Simulation summary

Within r2SCAN meta-GGA, the neutral hydrogen vacancy (site 2 of 2) in clinohedrite (CaH2ZnSiO5) (40 atoms per supercell, pure elements as reference) is found to have a formation energy of 3.19 eV.
Within r2SCAN+SOC, carbon replacing phosphorus in Ba1 P2 V2 (#139) (on 1 of 10 sublattice sites) is found to have a density of states within about 0.4 eV of the Fermi level of 0.636 states/eV per atom.
a (110)-oriented Au2 Ge2 Sr1 surface (#129) (film thickness 8.9 Å) was studied in r2SCAN meta-GGA, where its surface energy equals 0.81 J/m².
Within r2SCAN meta-GGA, a neutral Cs-on-K antisite in CsKCd2P2 (P-3m1) (24-atom cell) is found to have a mean outward shift of the defect site's first shell of neighbours of 0.068 Å and a largest shift of a host atom of 0.102 Å.
a (100)-oriented Co1 Ni4 Pt4 surface (#139) (film thickness 4.0 Å) was studied in HSE06 hybrid DFT (remark: doubtful), where its work function equals 4.44 eV.
Within r2SCAN+SOC, a neutral silver antisite on the gallium site (4-fold site) in Ag1 Au4 Ga3 Sr2 (#21) (30 atoms per supercell, pure elements as reference) (remark: doubtful: it includes the strain energy of another functional's geometry) is found to have a formation energy of 0.32 eV.
F6 Li1 V1 (#12) was studied in HSE06 hybrid DFT, where its shortest distance between two atoms equals 1.767 Å.
The (100) surface of Ti2IrSi2 (P4/mbm) (6.1 Å film) was studied in HSE06 hybrid DFT, where its work function equals 4.36 eV.
Within HSE06 hybrid DFT, aluminum replacing cobalt in B2 Co1 Mn2 (#65) (on 1 of 6 sublattice sites) is found to have a density of states within about 0.4 eV of the Fermi level of 0.211 states/eV per atom, a spin polarisation near the Fermi level of 18.03 %, a net spin moment of the cell of 47.2 μB and a largest spin moment on one atom of 3.541 μB.
A sheet of W2MoS4Te2 (Cm) (2 layers) was studied in HSE12s (remark: doubtful), where its ionization potential equals 3.96 eV.
Within r2SCAN meta-GGA, neutral nitrogen at an interstitial site in Ag1 Cu1 Mg3 Rh1 Y3 (#143) (27-atom supercell) is found to have a largest shift of a host atom of 0.300 Å.
Within GLLB-SC, As2 Ca4 Cd1 Mg1 P2 (#8) is found to have a mean electron effective mass of 0.24 electron masses.